Calculated properties

Ba2TiSnO6 (space group Fm-3m, cubic); MACE-MPA-0 (machine-learned potential); E_f -2.78 eV atom⁻¹
ordered AlSe0.5S0.5 (space group R3m, rhombohedral); optB88-vdW (remark: doubtful: it includes the strain energy of another functional's geometry); E_f -1.00 eV atom⁻¹
MgCd3SnSiO8 (space group R3m, rhombohedral); SevenNet-0 (machine-learned potential); E_f -1.72 eV atom⁻¹
ordered Zr0.5Hf0.5N (space group P4/mmm, tetragonal); BLYP (remark: doubtful: it includes the strain energy of another functional's geometry); E_f -1.63 eV atom⁻¹
BiSbBr6 (space group R3), sheet, 1 layer; optB88-vdW; E_f -0.89 eV atom⁻¹
tantalum pentoxide (space group Cmmm, orthorhombic); PBE; E_f -2.84 eV atom⁻¹ [experimental value: Ta2O5 (β, orthorhombic): formation enthalpy -3.0283 eV/atom]
Fe2AlO4 spinel (space group Fd-3m); PBEsol; E_f -1.82 eV atom⁻¹
MgCdZnS3 (space group C2221); r2SCAN (remark: doubtful: it includes the strain energy of another functional's geometry); E_f -1.13 eV atom⁻¹